DFT results

The (110) surface of Sc2IrCo in Fm-3m (4.4 Å film) was studied in DFT-PBEsol, where its surface energy σ equals 1.81 J m-2.

a (11-20)-oriented rhombohedral MgCdHg2Te4 surface in No. 160 (11.5 Å thick) was studied in PET-OMat-S+D3(BJ) (machine-learned potential), where its surface energy σ equals 0.34 J m-2.